First-principles data

Task: estimate the optB88-vdW//rev-vdW-DF2 result for CH3 adsorbed on Al-terminated NiAl(100) (remark: the same calculation in rev-vdW-DF2 missed its lab check on binding energies).
Answer: harmonic ΔG_ads at 200 °C, 10 Pa -1.56 eV, harmonic ΔG_ads at 300 °C, 10 Pa -1.33 eV and harmonic ΔG_ads at 400 °C, 10 Pa -1.11 eV

Q: What does RPBE//rev-vdW-DF2 give for Al(CH₃)₂Cl on Al-terminated Ni₂Al₃(101̄1) (remark: the same calculation in rev-vdW-DF2 missed its lab check on binding energies)?
A: The harmonic ΔG_ads at 200 °C, 10 Pa is 0.44 eV, the harmonic ΔG_ads at 300 °C, 10 Pa is 0.72 eV and the harmonic ΔG_ads at 400 °C, 10 Pa is 0.99 eV.

Task: estimate the optB88-vdW//rev-vdW-DF2 result for SiI₄/Ti₅Si₃(0001) with mixed Si/Ti termination (remark: the same calculation in rev-vdW-DF2 missed its lab check on binding energies; the program warned about an electronic state; some starts fell apart, so it may be short-lived).
Answer: harmonic ΔG_ads at 200 °C, 10 Pa -1.07 eV, harmonic ΔG_ads at 300 °C, 10 Pa -0.82 eV and harmonic ΔG_ads at 400 °C, 10 Pa -0.56 eV

Task: estimate the rev-vdW-DF2 result for C₂H₆ on the Al/Cu-terminated (101) facet of the θ phase of CuAl₂ (remark: this method missed its lab check on binding energies).
Answer: harmonic ΔG_ads at 200 °C, 10 Pa 0.73 eV, harmonic ΔG_ads at 300 °C, 10 Pa 0.91 eV and harmonic ΔG_ads at 400 °C, 10 Pa 1.09 eV

Task: estimate the optB88-vdW//rev-vdW-DF2 result for AlBr₂(N(CH₃)₂) adsorbed on Al-terminated D0₂₃-ZrAl₃(110) (remark: the same calculation in rev-vdW-DF2 missed its lab check on binding energies).
Answer: harmonic ΔG_ads at 200 °C, 10 Pa -1.31 eV, harmonic ΔG_ads at 300 °C, 10 Pa -1.02 eV and harmonic ΔG_ads at 400 °C, 10 Pa -0.73 eV

Task: estimate the RPBE//rev-vdW-DF2 result for Ir(C2H4)2Cp adsorbed on Ir(211) (remark: the same calculation in rev-vdW-DF2 missed its lab check on binding energies; an adsorbate's ring lies on the surface, and has nearly left its metal; some starts fell apart, so it may be short-lived).
Answer: harmonic ΔG_ads at 200 °C, 10 Pa -1.02 eV, harmonic ΔG_ads at 300 °C, 10 Pa -0.72 eV and harmonic ΔG_ads at 400 °C, 10 Pa -0.42 eV

Task: estimate the r²SCAN+rVV10//rev-vdW-DF2 result for the Ru(acac)3 adsorbate on the Al/Ru-terminated RuAl(110) slab (acac: acetylacetonate) (remark: the same calculation in rev-vdW-DF2 missed its lab check on binding energies; the slab's lower magnetic state isn't used).
Answer: harmonic ΔG_ads at 200 °C, 10 Pa -2.65 eV, harmonic ΔG_ads at 300 °C, 10 Pa -2.27 eV and harmonic ΔG_ads at 400 °C, 10 Pa -1.89 eV

Q: What does optB88-vdW//rev-vdW-DF2 give for SiBrI₃ on Si-terminated Mo₅Si₃(110) (remark: the same calculation in rev-vdW-DF2 missed its lab check on binding energies)?
A: The harmonic ΔG_ads at 200 °C, 10 Pa is -1.15 eV, the harmonic ΔG_ads at 300 °C, 10 Pa is -0.87 eV and the harmonic ΔG_ads at 400 °C, 10 Pa is -0.60 eV.

Q: What does r²SCAN+rVV10//rev-vdW-DF2 give for the Rh(acac)3 adsorbate on the Al/Rh-terminated RhAl(110) slab (acac: acetylacetonate) (remark: the same calculation in rev-vdW-DF2 missed its lab check on binding energies)?
A: The harmonic ΔG_ads at 200 °C, 10 Pa is -0.29 eV, the harmonic ΔG_ads at 300 °C, 10 Pa is 0.09 eV and the harmonic ΔG_ads at 400 °C, 10 Pa is 0.47 eV.

Q: What does RPBE//rev-vdW-DF2 give for SiCl₂I₂ on Si-terminated HfSi(210) (b < c < a setting) (remark: the same calculation in rev-vdW-DF2 missed its lab check on binding energies; a pose with a barely broken bond is lower; some starts fell apart, so it may be short-lived)?
A: The harmonic ΔG_ads at 200 °C, 10 Pa is 0.46 eV, the harmonic ΔG_ads at 300 °C, 10 Pa is 0.72 eV and the harmonic ΔG_ads at 400 °C, 10 Pa is 0.98 eV.